DFT results

At the LDA level, Ta4SeS11 in Pm shows a D(E) averaged from about 0.4 eV below to about 0.4 eV above EF of 0.180 states/eV per atom.
At the r2SCAN+D3(BJ)-ATM level, a neutral O vacancy in Zr5Ge3O in P63/mcm (36-atom cell) shows a D(E) averaged from about 0.4 eV below to about 0.4 eV above EF of 0.420 states/eV per atom.
At the HSE level, a F atom occupying an O lattice site (next to 1 Ti and 2 V) in TiVO4 in I41md (1 of 24 replaced) shows a D(E) averaged from about 0.4 eV below to about 0.4 eV above EF of 0.033 states/eV per atom, an electron spin polarization in an energy window around EF of 99.89 %, a cell spin magnetic moment of 7 Bohr magnetons and a highest spin moment of any atom of 1.441 Bohr magnetons.
According to HSE, an O atom occupying a N lattice site (next to 6 Hf) in Hf3ZrCN2 in R3m (1 of 8 replaced) has a D(E) averaged from about 0.4 eV below to about 0.4 eV above EF of 0.376 states/eV per atom.
According to AM05, La3RhIn3Si2 in P31m (remark: doubtful: the average over energy may be far from the value at the Fermi level itself, and can even change the other way) has a D(E) averaged from about 0.4 eV below to about 0.4 eV above EF of 0.467 states/eV per atom.
At the rMS-RPBEl level, a W atom occupying a Zr lattice site in Hf3ZrRh2 in P4mm (1 of 4 replaced) shows a D(E) averaged from about 0.4 eV below to about 0.4 eV above EF of 0.701 states/eV per atom.
According to r2SCAN+rVV10, Y2MnNi4P3 in P-4m2 has a D(E) averaged from about 0.4 eV below to about 0.4 eV above EF of 0.550 states/eV per atom, an electron spin polarization in an energy window around EF of -0.05 % and a highest spin moment of any atom of 3.605 Bohr magnetons.
At the r2SCAN+SOC level, a neutral Ca-site vacancy in Ca2Pd2Cu4P5 in I4/mmm (26-site supercell) shows a D(E) averaged from about 0.4 eV below to about 0.4 eV above EF of 0.335 states/eV per atom.
At the GGA-PBEsol level, Ag25Ge2 in R-3m (far configuration) (remark: doubtful) shows a D(E) averaged from about 0.4 eV below to about 0.4 eV above EF of 0.235 states/eV per atom and a pair association energy (negative favors association) of -0.054 eV.
According to HSE, a C atom occupying a N lattice site (next to 6 Hf) in Hf2ZrTiN4 in P3m1 (1 of 16 replaced) has a D(E) averaged from about 0.4 eV below to about 0.4 eV above EF of 0.215 states/eV per atom.
At the vdW-DF-cx level, HfTa2NbN4 in P3m1 shows a D(E) averaged from about 0.4 eV below to about 0.4 eV above EF of 0.236 states/eV per atom.
According to GGA-PBEsol, a neutral Hf-on-W antisite (site 2 of 2) in HfW2TiO8 in Cmm2 (24-atom cell) has a D(E) averaged from about 0.4 eV below to about 0.4 eV above EF of 0.343 states/eV per atom.